Simulation summary

rutile titanium dioxide | PBE (remark: without LO-TO splitting) | highest phonon wavenumber at q = 0 (without LO–TO splitting) 770 1/cm [observed: highest zone-centre phonon = 826 cm⁻¹ (rutile, single crystal, B2g mode)]